Computed values

At the transition-state theory on optB88-vdW//r2SCAN+rVV10 level, the reaction MoO2Cl2 → MoO2Cl* + Cl* at a full inhibitor layer of aniline (bound by aniline → C6H6N* + ½ H2; 1.9 per nm²) on Ru (0001), bare (10 Pa gas pressure, 1.57 nm² cell) (remark: not checked against measurements; an upper limit; with estimated vibrations) shows a log10 of the net turnover frequency in s⁻¹ at 250 °C, neglecting competing reactions of 4.2, a log10 of the net turnover frequency in s⁻¹ at 400 °C, neglecting competing reactions of 4.2 and a log10 of the net turnover frequency in s⁻¹ at 550 °C, neglecting competing reactions of 4.1.
According to transition-state theory on rev-vdW-DF2//r2SCAN+rVV10, the reaction [C4H10O3Si]H* + MoO2Cl2 → [C4H10O3Si]MoO2Cl* + HCl at a full inhibitor layer of butyltrihydroxysilane (bound by Si(nBu)(OH)3 + OH* → SiC4H11O3* + H2O; 3.6 per nm²), less one molecule per cell, on amorphous Al2O3 with 7.2 OH per nm² (1.11 nm² cell, gas at 10 Pa) (remark: not checked against measurements; an unconfirmed saddle; one patch of a glass that a learned potential made; the reference layer relaxed to a lower form; the separated products may be too high; the slab has a lower form; with estimated vibrations) has a log10 of the net turnover frequency in s⁻¹ at 250 °C, neglecting competing reactions of -3.7, a log10 of the net turnover frequency in s⁻¹ at 400 °C, neglecting competing reactions of -2.9 and a log10 of the net turnover frequency in s⁻¹ at 550 °C, neglecting competing reactions of -2.4.